compound; space group; case; method; remark; result
monoclinic UCsO3Cl; P21/m, #11; -; r2SCAN; -; "frequency ω of the strongest infrared-active mode 365 cm^-1; integrated molar absorption coefficient of the strongest IR band 1254 km/mol; combined IR intensity of all vibrational modes 3557 km/mol; maximum polar LO phonon wavenumber 908 cm^-1"
TlGdS2; R-3m; -; r2SCAN+rVV10; without LO-TO splitting; highest optical phonon frequency at Γ 269 cm^-1
tetragonal RhSbO4; I41md, #109; n-type conduction; r2SCAN + spin-orbit coupling; The undoped crystal's own electrons and holes change the coefficient by 10 μV/K or more up to 10¹⁹ per cm³ at 900 K, and the second set's often at heavier doping and lower temperature too. Those values hang on the gap, and on giving electrons and holes the same relaxation time. r2SCAN usually makes a gap too narrow. HSE06 gives these bands a gap of 1.98 eV; "peak τ-scaled power factor σS²/τ at 300 K 6.8 ×10¹⁰ W/(m K² s); peak τ-scaled power factor σS²/τ at 600 K 24 ×10¹⁰ W/(m K² s); peak τ-scaled power factor σS²/τ at 900 K 40 ×10¹⁰ W/(m K² s)"
C12H6N4O2Zn; Pc; -; r2SCAN and r2SCAN+rVV10; signs depend on the cell's orientation; "electrooptic constant r21 1.05 pm/V; electrooptic constant r42 -0.82 pm/V; electrooptic constant r11 -0.81 pm/V; electrooptic constant r62 0.74 pm/V; electrooptic constant r23 -0.33 pm/V; electrooptic constant r31 0.22 pm/V"